Simulation summary

We ran DFT-r2SCAN on a neutral Cu vacancy in CsCu5S3 (Pmma, no. 51) (Cu-rich chemical potentials) and found that its formation energy is -0.31 eV.
When a neutral S vacancy in BiPtS (P2_13, no. 198) (S-rich chemical potentials) is calculated with DFT-r2SCAN, the formation energy is 1.19 eV.
We ran DFT-r2SCAN on a neutral In vacancy in CaIrIn2 (Cmcm, no. 63) (In-rich chemical potentials) and found that its formation energy is 2.21 eV.
We ran r²SCAN+U on a neutral Ni vacancy in Ca2NiWO6 (P2_1/c, no. 14) (Ni-rich chemical potentials) and found that its formation energy is 4.60 eV.
When a neutral Sr vacancy in Ba2Sr2Au3 (Cmcm, no. 63) (Sr-rich chemical potentials) is calculated with DFT-r2SCAN, the formation energy is 1.37 eV.
We ran r²SCAN+rVV10 on a neutral Cu vacancy in Cu2HgSnTe2S2 (C2, no. 5) (Cu-rich chemical potentials) and found that its formation energy is 0.53 eV.
When a neutral S vacancy in Mo3S4 (R-3, no. 148) (S-rich chemical potentials) is calculated with DFT-r2SCAN, the formation energy is 2.74 eV.
When a neutral C vacancy in TiNbC2 (R-3m) (C-rich) is calculated with DFT-r2SCAN, the formation energy is 0.40 eV.
We ran DFT-r2SCAN on a neutral Al vacancy in Cr2AlC MAX phase (P6_3/mmc, no. 194) (Al-rich chemical potentials) and found that its formation energy is 2.69 eV.
When a neutral Al vacancy in rhombohedral perovskite BiAlO3 (Al-rich chemical potentials) is calculated with DFT-r2SCAN, the formation energy is 10.93 eV.
We ran DFT-PBEsol on a neutral Pt vacancy in Pt3In7 (Im-3m, no. 229) (Pt-rich chemical potentials) and found that its formation energy is 1.96 eV.
We ran DFT-r2SCAN on a neutral Zr vacancy in ZrGeSb (P4/nmm) (Zr-rich) and found that its formation energy is 4.30 eV.
We ran DFT-r2SCAN on a neutral N vacancy in LaBN2 (R-3c, no. 167) (N-rich chemical potentials) and found that its formation energy is 4.48 eV.
We ran DFT-r2SCAN on a neutral O vacancy in RbMnO2 (P-1, no. 2) (O-rich chemical potentials) and found that its formation energy is 4.20 eV.
We ran DFT-r2SCAN on a neutral O vacancy in NiGaAlO4 (Imma, no. 74) (O-rich chemical potentials) and found that its formation energy is 4.80 eV.
When a neutral Al vacancy in PtCu5Al2 (P-4m2, no. 115) (Al-rich chemical potentials) is calculated with DFT-r2SCAN, the formation energy is 2.18 eV.